DFT results

SCAN+rVV10 gives CaAsH (space group R3m) a hole effective mass (harmonic mean over directions) of 0.271 m_e.

LAK gives ZnSiO3 (zinc metasilicate) (space group R3c) a median energy of optical transitions of 12.94 eV.